Formula, Symmetry, System, observed, Method, Remark, Surface energy [J/m²]
tetragonal Au5Ag4(100) surface, No. 139, 8.6-Å-thick slab, -, r²SCAN, -, 1.14
monoclinic Li3OsO4(010) surface, No. 12, 4.3-Å-thick slab, -, r2SCAN+D3(BJ), not the ground state; doubtful: it includes the strain energy of another functional's geometry, 1.81
Ag8Ge, I4/mmm, "(100) surface, 4.3 Å film", -, PBEsol, -, 1.18
orthorhombic La3Cu(100) surface, No. 44, 7.2-Å-thick slab, -, PET-MAD-S 1.6 (machine-learned potential), -, 0.93
cubic ScRhCuAl(110) surface, No. 216, 13.1-Å-thick slab, -, HSE06, doubtful: it includes the strain energy of another functional's geometry, 1.45
tetragonal La3Ti2N6(101) surface, No. 139, 7.7-Å-thick slab, -, r²SCAN, -, 1.25
tetragonal V4WIr5(110) surface, No. 123, 5.8-Å-thick slab, -, PET-OMat-S (machine-learned potential), -, 2.96
BaMgAg, P4/nmm, "(100) surface, 4.7 Å film", -, HSE12s, doubtful: it includes the strain energy of another functional's geometry, 0.49
tetragonal Pd4NiIn5(110) surface, No. 123, 9.1-Å-thick slab, -, r2SCAN+rVV10, -, 1.15
vacancy-ordered double perovskite cesium hafnium bromide(111) surface, No. 225, 6.2-Å-thick slab, -, PBEsol, -, 0.06
SrCa2Te3, P-3m1, "(11-20) surface, 13.6 Å film", -, PBEsol, -, 0.66
tetragonal CaInN(100) surface, No. 129, 10.9-Å-thick slab, -, PBEsol, -, 0.94
orthorhombic CaZnAl(100) surface, No. 44, 6.8-Å-thick slab, -, BLYP, doubtful: it includes the strain energy of another functional's geometry, 0.84
monoclinic niobium diphosphide(110) surface, No. 12, 9.0-Å-thick slab, -, r²SCAN, -, 1.60
CdSn4Te5, I4, "(110) surface, 20.9 Å film", -, HSE06, doubtful: it includes the strain energy of another functional's geometry, 0.18
rhombohedral sodium azide(10-10) surface, No. 166, 7.4-Å-thick slab, -, PET-OMat-S (machine-learned potential), -, 0.40
monoclinic Rb2Cd2OSe2(010) surface, No. 12, 4.3-Å-thick slab, -, PBEsol, -, 0.36
Sc5Bi, Cmmm, "(100) surface, 6.7 Å film", -, PBEsol, -, 1.13
Ta3NbV, C2/m, "(100) surface, 13.2 Å film", -, HSE12s, doubtful: it includes the strain energy of another functional's geometry, 2.81
Cs2GeI4, I4/mmm, "(100) surface, 5.8 Å film", -, LDA, doubtful: it includes the strain energy of another functional's geometry, 0.17
cubic ScZrIrAg(110) surface, No. 216, 7.0-Å-thick slab, -, HSE06, doubtful: it includes the strain energy of another functional's geometry, 1.39
InGa4AsSb4, R3m, "(11-20) surface, 6.5 Å film", -, PBEsol, -, 0.52
tetragonal La5As4Bi(110) surface, No. 139, 9.3-Å-thick slab, -, PBEsol, -, 0.60
Ti6PtTe2, P-62m, "(10-10) surface, 18.7 Å film", -, PET-MAD-S 1.6 (machine-learned potential), -, 1.31
tetragonal In2TeS4(100) surface, No. 87, 14.5-Å-thick slab, -, PBEsol, -, 0.27
trigonal CrTi2MoN4(11-20) surface, No. 156, 5.6-Å-thick slab, -, MACE-MPA-0 (machine-learned potential), -, 1.96
monoclinic V10Mo(100) surface, No. 12, 15.9-Å-thick slab, -, PET-MAD-S 1.6 (machine-learned potential), -, 2.92
Zr4TiIn3, I4/mmm, "(100) surface, 6.5 Å film", -, r²SCAN, -, 1.52
ZrCo2P2, P-3m1, "(11-20) surface, 7.3 Å film", -, HSE06, doubtful: it includes the strain energy of another functional's geometry, 2.01
NbAu, Cmme, "(100) surface, 3.6 Å film", -, MS-PBEl, doubtful: it includes the strain energy of another functional's geometry, 1.85
orthorhombic BaCaCdPAs(100) surface, No. 36, 8.7-Å-thick slab, -, SCAN, doubtful: it includes the strain energy of another functional's geometry, 0.89
InP, P42/mnm, "(100) surface, 7.2 Å film", "InP (F-43m): surface energy 0.86 J/m² ((110) face, fracture surface energy)", LDA, doubtful: it includes the strain energy of another functional's geometry, 0.55